Computed values

InGaZnO4 (P2/m), interstitial O, Ga and Zn ordered in rows, charge +1, spin 1/2, about Cs symmetry, nucleus: In with 6 O at 2.16 to 2.24 Å, 4.64 Å from the atom with the most spin
functional: HSE06
remark: the state is in doubt
quadrupole coupling eQVzz/h of ¹¹⁵In: 189 MHz
field-gradient asymmetry η: 0.54
net spin on the atom (in its Voronoi cell): -0.001 electrons

c-In2O3, point defect V_In, charge 0, spin 1/2, on the In site with 6 O at a mean 2.19 Å, about C2 symmetry, nucleus: In with 6 O at 2.07 to 2.28 Å, 4.43 Å from the atom with the most spin, mean of 2 alike
functional: DD-PBE0 on HSE06 geometries
quadrupole coupling eQVzz/h of ¹¹⁵In: 172 MHz
net spin on the atom (in its Voronoi cell): 0.000 electrons